Computed values

At the HSE06 level, P on O's site in alpha-Ga2O3 (R-3c) (remark: an unsure finite-size correction; the host's gap may be too narrow; not checked against measurements) shows a (7+/5+) level relative to the valence band maximum of 2.03 eV and a (7+/5+) level's depth below the conduction band minimum of 2.61 eV.
At the RPBE//rev-vdW-DF2 level, the reaction Mo(NH)Cl4* → MoNCl4* + H* on Mo/N-terminated β-Mo2N(001) (remark: only an estimate, as no saddle converged; further bonds break past the saddle) shows a forward activation barrier from the adsorbed reactant of 1.60 eV.
At the ωB97X-D3(BJ) level, gaseous Nb(O)H⁺ (doublet, cation of: hydridooxoniobium) shows a niobium–oxygen distance of 1.634 Å, a niobium–hydrogen distance of 1.723 Å and a H–Nb–O angle of 100 deg.
According to ωB97X-D3(BJ), gaseous GaCl3(OH2)⁻ (doublet, in loosely held pieces, anion of: aquatrichlorogallium) has a charge on the Ga atom from Hirshfeld population analysis (HPA) of 0.17 e, a minimum Hirshfeld charge on a single Cl atom of -0.37 e, a highest net charge on an individual chlorine atom from Hirshfeld population analysis of -0.34 e, an unpaired spin population on gallium from Hirshfeld analysis of 0.69, a lowest Hirshfeld spin population on a single Cl atom of 0.10 and a highest Cl Hirshfeld spin population of 0.11.